NbCrNi (Amm2) was studied in r²SCAN, where its mean Bader basin volume (Nb) equals 15.1 Å³, its mean Bader basin volume (Cr) equals 12.3 Å³ and its mean Bader basin volume (Ni) equals 13.3 Å³.